Simulation summary

According to LAK on r²SCAN geometries, an O atom (bonded to 1 In and 3 Zn; 3.88 Å from the defect) at an O vacancy (charge +2; the missing O was bonded to 2 In and 2 Zn; nearest metals Zn at 1.9 Å, Zn at 2.3 Å, In at 2.3 Å, In at 3.0 Å and Zn at 3.3 Å) in underdense amorphous InGaZnO4 of density 4.75 g/cm³ (remark: such values missed their lab check; a learned potential made the glass; the structure isn't a minimum in HSE06; includes a lasting rearrangement of the glass) has a ¹⁷O quadrupole coupling constant (C_Q) of 2.63 MHz.
At the LAK on r²SCAN geometries level, an O atom (bonded to 2 In and 1 Ga at 1.91 to 2.14 Å) in amorphous In-Ga-Zn-O (In:Ga:Zn = 2:1:1) (quenched sample no. 3, free of defects) (remark: such values missed their lab check; a learned potential made the glass) shows a ¹⁷O quadrupole coupling constant (C_Q) of 5.86 MHz.